Calculated properties

Compound	Symmetry	Method	Computed smallest valence-to-conduction band separation at the same k-point [eV]	Computed band-gap energy (incl. SOC) [eV]
LiAlH4	I41/a	HSE06	5.03	5.03